Calculated properties

| Crystal | Symmetry | Case | Functional | Remark | Defect formation energy [eV] |
|---|---|---|---|---|---|
| Hf2ZrNbN4 | I-4m2 | neutral N interstitial, 32-atom cell, from the pure elements | r²SCAN | doubtful | 3.0 |